Calculated properties

| Compound | Symmetry | Case | Functional | Remark | Result |
|---|---|---|---|---|---|
| ferroelectric LiNbO<sub>3</sub> | R3c | N interstitial | HSE06 | a lower state may be missing; the host's gap is unsure; this method missed its lab check | transition level below conduction band (-1/-3) 0.79 eV |
| Si<sub>2</sub>N<sub>2</sub>O | Cmc2<sub>1</sub> | sinoite structure, axes c < b < a, in shear on (001) along [010], other stresses relaxed | r2SCAN | - | strain energy (at 21% shear strain) 216.6 meV/atom; strain energy (at 22.8% shear strain) 248.9 meV/atom; strain energy (at 23.2% shear strain) 257.2 meV/atom; strain energy (at 23.6% shear strain) 265.1 meV/atom; strain energy (at 24.1% shear strain) 273.0 meV/atom; strain energy (at 24.5% shear strain) 268.7 meV/atom |
| InGaZnO<sub>4</sub> in the amorphous state | - | O atom (bonded to 1 In, 1 Ga and 2 Zn; 3.51 Å from the defect) at interstitial H (charge +1; as a hydroxyl; nearest metals Zn at 2.6 Å, In at 2.6 Å, Ga at 2.6 Å, In at 2.7 Å and Zn at 2.8 Å) | HSE06 on r²SCAN geometries | such values missed their lab check; a learned potential made the glass; includes a lasting rearrangement of the glass | quadrupole coupling C_Q of ¹⁷O 3.29 MHz |
| polar Pca2₁ phase of Hf<sub>0.5</sub>Zr<sub>0.5</sub>O<sub>2</sub> with 3.12 cat.% Ga and 3.12 cat.% P | - | stress-free, one quasi-random Hf15Zr15GaPO64 cell, single domain, axis 1 the long one and 3 along the polarization as counted from fluorite | r2SCAN | not checked against measurements | elastic constant C44 80 GPa; elastic constant C55 65 GPa; elastic constant C66 103 GPa |
| SiHCl<sub>3</sub>(ad) → SiHCl<sub>2</sub>(ad) + Cl(ad) on RuSi(110) (CsCl prototype, Ru/Si-terminated) with CO precoverage 6.2 nm⁻² | - | 0.97 nm² cell | r²SCAN+rVV10//rev-vdW-DF2 | the same calculation in rev-vdW-DF2 missed its lab check on clean surfaces' barriers; DFT didn't follow the whole path | activation barrier from the adsorbed reactant 1.27 eV; energy of the transition state relative to the gas-phase reactant 0.62 eV |
| gaseous SnBr2 | - | name: tin dibromide | binary-encounter-Bethe (BEB) theory on G0W0 levels//ωB97X-D3(BJ) | not checked against measurements | electron energy at the peak of the ionization cross section 55 eV |
| GaF<sub>3</sub>(01-12) at its fivefold site | - | ligand transfer F* + GeCl4 → Cl* + GeFCl3, which hands Cl to a top Ga atom (originally bonded to 5 F), 2.01 nm² cell | r²SCAN+rVV10 | the ligand ends on another atom | zero-point correction to the reaction energy (from the separated reactants to the separated products) 0.00 eV |
| Fe_6 on clean NiAl(110) | - | lowest form found, unreacted with the surface | r²SCAN+rVV10 | this method missed its lab check | binding energy per atom against isolated adatoms (positive if bound) 0.34 eV; energy to detach one atom as an isolated adatom 0.58 eV; energy per atom relative to the bulk metal 0.99 eV; binding energy per atom against free atoms (positive if bound) 3.89 eV; energy to split into adsorbed clusters of 4 and 2 atoms 1.05 eV; energy to split into adsorbed clusters of 3 and 3 atoms 0.98 eV |
| IrCl3 adsorbed on Ir(111) with an B precoverage of 21.3 nm⁻² | - | A = 1.03 nm² | r²SCAN+rVV10//rev-vdW-DF2 | the same calculation in rev-vdW-DF2 missed its lab check on clean surfaces; the surface itself rearranges; it may split as it lands; the search may have missed a lower arrangement of the layer | adsorption energy (negative if bound) -5.94 eV |
| alpha-Al<sub>2</sub>O<sub>3</sub> | R-3c | Y on the Al site complexed with Ge on the Al site, charge 0, spin 1/2, about C3 symmetry, nucleus: O with 2 Al at 1.83 to 1.85 Å, 1 Ge at 2.12 Å and 1 Y at 2.27 Å, 2.12 Å from the atom with the most spin, mean of 3 alike | HSE06 | this charge is never the stable one | isotropic ¹⁷O hyperfine coupling a -69.8 MHz; axial ¹⁷O hyperfine coupling b (A∥ = a + 2b) -11.3 MHz; quadrupole coupling eQVzz/h of ¹⁷O 3.23 MHz; field-gradient asymmetry η 0.63; net spin on the atom (in its Voronoi cell) 0.069 electrons; net s spin on the atom (in its PAW sphere) 0.008 electrons |
| layered hexagonal (held flat) AlN with Be on 8.33% of the cation sites and Si on 8.33% of the cation sites | - | stress-free, one quasi-random Al40Be4Si4N48 cell | r²SCAN+rVV10 | - | effective coordination number of Al 4.6; mean bond length of Al 1.932 Å; effective coordination number of Be 3.5; mean bond length of Be 1.816 Å; effective coordination number of Si 4.4; mean bond length of Si 1.821 Å |
| ZnO(0001) (wurtzite, hydroxylated, 5.6 bridging OH/nm²) | - | surface O atom (bonded to H and 2 Zn; accepting an H bond from O; 0.1 Å above the adsorbate-free surface's top heavy atom; one of 2 alike) beside intact adsorbed Hf(NMe2)4, coverage 0.92 per nm² | PBEsol ΔSCF on r²SCAN+rVV10 geometries | its lab check passed, but had no case like this; the slab has an unscreened polarization field; the slab's own field lowers the top's lines by roughly 0.2 eV against the substrate's; a bond of the surface opens | core-level O 1s binding energy (from the vacuum level of the adsorbate-free surface, calibrated to one measured line) 534.24 eV; core-level O 1s binding-energy shift (relative to the substrate's own line) 0.71 eV |
| initially bare ZrN(100), after adsorbing 14.3 F per nm² | - | removal of one surface atom as ZrF4(g), 0.84 nm² cell | r²SCAN+rVV10 | not checked against measurements; a rebuilt layer, which a real surface needn't reach; an upper bound; the slab may be too thin | removal energy (at the easiest site found, with any ligands taken from the surface) 3.83 eV |
| amorphous In-Ga-Zn oxide (In:Ga:Zn = 4:1:1) | - | O atom (neighbours Zn at 2.03 Å (which has 5 O), In at 2.05 Å (4 O), In at 2.11 Å (4 O); 2.75 Å from the defect) at an O vacancy holding two H (charge 0; as two H on metals; the missing O was bonded to 4 In; nearest metals In at 2.1 Å, In at 2.2 Å, In at 2.3 Å, In at 2.4 Å and Ga at 3.2 Å) | LAK ΔSCF on r²SCAN geometries | not checked against measurements; a learned potential made the glass | core-level O 1s binding-energy shift (relative to its element's mean in the defect-free film) -0.06 eV |
| aqueous cleavage of the Si-H bond of Si(OSiH3)(SiH3)2-H (a cluster model of silicon's native oxide) by F⁻ with NH4⁺ | - | 3 further explicit waters, etchant at 1 mol/L, its parts already together, associative path | PBE0-D3(BJ)/SMD//B3LYP-D4 | this method missed its lab check; the change with temperature is unreliable | log10 of the Eyring rate per bond in s⁻¹ (80 °C, 1 mol/L of preassociated etchant) 1.2 |
| reaction Zr(CH3)2Cp2* + H* → Zr(CH3)Cp2* + CH4* on Si-terminated ZrSi2(021) (axes c < a < b) | - | - | optB88-vdW//rev-vdW-DF2 | this method puts whole depositions too far uphill | reaction energy (each species adsorbed separately) -0.39 eV |